r2SCAN meta-GGA run on amorphous Ga-Zn oxide (Ga:Zn = 5:1), O atom (bonded to 3 Ga; 3.81 Å from the defect) at interstitial H (charge -1; as a hydroxyl; nearest metals Ga at 2.4 Å, Ga at 2.5 Å, Ga at 2.9 Å, Ga at 3.0 Å and Ga at 3.2 Å) (remark: such values missed their lab check; a learned potential made the glass; metals trap two of the electrons; includes a lasting rearrangement of the glass) finished: ¹⁷O quadrupolar coupling constant C_Q = 4.92 MHz, asymmetry ηQ of the quadrupole coupling tensor = 0.86
DFT-LDA run on polar Pca2₁ phase of HfO2 with 6.25 cat.% Y and compensating vacancies on 1.56% of O sites, film orientation (111), biaxial strain -1%, one Hf30Y2O63 SQS, switching path: uniform, via Pbcm, oxygen through the cation planes (remark: the same calculation in r2SCAN+rVV10 missed its lab check; real films switch at far lower fields) finished: Ec,int from the path's maximum slope, forward direction = 19.2 MV/cm, ideal coercive field from the steepest point of the switching energy profile, backward = 18.3 MV/cm
optB86b-vdW run on bilayer of α-In2Se3-type In2Te3 (fourfold side down) in AbBcA AcCbA stacking, stacking order: bottom → top, anions: uppercase (remark: not checked against measurements; rough, as the gap is nearly or fully closed; a layer's own planes slip at some shifts, so it may keep its form only by symmetry; sensitive to the choice of valence shells) finished: relative energy with respect to AbBcA BaAcB stacking = 127.37 meV per unit cell, interlayer spacing d (between the facing atomic planes) = 4.095 Å
HSE06 on r2SCAN geometries run on a-InGaO (In:Ga = 1:2), In atom (bonded to 5 O; 2.99 Å from the defect) at interstitial H (charge -1; as a hydroxyl; nearest metals Ga at 2.5 Å, Ga at 2.6 Å, In at 2.8 Å, In at 3.0 Å and In at 3.1 Å) (remark: such values missed their lab check, which had only other elements; a learned potential made the glass; metals trap two of the electrons, and in HSE06 such forms are almost never as stable as charge +1; includes a lasting rearrangement of the glass) finished: ¹¹⁵In quadrupole coupling C_Q (eQV_zz/h) = 209 MHz
r2SCAN + harmonic transition-state theory run on an O vacancy near the interface of GeO2 on Ge(001), 2.1 Å into the amorphous GeO2 from interface 1, total charge 0, reaction: Ge-Ge + HF → Ge-F + H-Ge (remark: one path at one site in one model; only H's modes are counted; no tunnelling; not checked against measurements) finished: ratio of reverse rate constants for H and D, kr(H)/kr(D), at 125 °C = 2.6, ratio of reverse rate constants for H and D, kr(H)/kr(D), at 400 °C = 1.9
optB88-vdW//rev-vdW-DF2 run on Co(CO)3(NO)(ads) → Co(CO)3(ads) + NO(ads) on the Si-terminated (111) surface of CoSi2 at a CH3 precoverage of 5.4 nm⁻², 1.12 nm² of surface per periodic cell (remark: the same calculation in rev-vdW-DF2 missed its lab check on clean surfaces' barriers; the surface itself rearranges; any barrier to entering the layer is left out) finished: saddle-point energy with respect to the gaseous reactant = -0.73 eV
HSE06 ΔSCF on r2SCAN+rVV10 geometries run on hydroxylated α-Al2O3(0001) termination with 15.3 μ-OH/nm², N atom (in a molecule with no bond to the surface; bonded to 2 C and Hf; one of 4 alike) of intact adsorbed Hf(NEt2)4, surface concentration Γ = 0.73 nm⁻² (remark: its lab check passed, but had no case like this) finished: N 1s binding energy (referenced to the vacuum level of the adsorbate-free surface, calibrated to one measured line) = 401.93 eV
binary-encounter-Bethe (BEB) theory on Hartree-Fock orbitals with an ωB97M-V threshold run on gaseous SiF3(iPr-amd), name: (N,N'-diisopropylacetamidinato)trifluorosilane (remark: not checked against measurements) finished: total electron impact ionisation cross-section at 10 eV = 0.212 Å², total electron impact ionisation cross-section at 12 eV = 0.508 Å², total electron impact ionisation cross-section at 15 eV = 1.62 Å², total electron impact ionisation cross-section at 20 eV = 6.39 Å², total electron impact ionisation cross-section at 30 eV = 15.3 Å², total electron impact ionisation cross-section at 50 eV = 24.0 Å²